At the r2SCAN on HSE06 geometries level, a nearest-neighbor Ca_Y–N_O pair in cubic yttria (charge +2, spin 1, on the Y site with 6 O at a mean 2.28 Å, about C1 symmetry, nucleus: Y with 5 O at 2.16 to 2.31 Å and 1 N at 2.70 Å, 2.7 Å from the atom with the most spin) (remark: the isotropic part lacks core polarization) shows a ⁸⁹Y isotropic hyperfine coupling constant of -2.70 MHz and a ⁸⁹Y dipolar hyperfine coupling constant T (A∥ = A_iso + 2T) of -1.12 MHz.